Computed values

Crystal, Symmetry, System, Method, Remark, Electron affinity [eV]
CoTeO3, "Pnma, No. 62", "(100) facet, 12.0 Å thick film", r2SCAN+rVV10, not the ground state, 4.7
CsMnBiCl6, "P312, No. 149", "(11-20) facet, 13.7 Å thick film", PBEsol, -, 3.6
MnBiS2Br, "C2/m, No. 12", "(100) facet, 12.5 Å thick film", HSE06, not the ground state, 3.7
BaSrTe2, R-3m, "(10-10) surface, 8.3 Å film", PBEsol, -, 3.2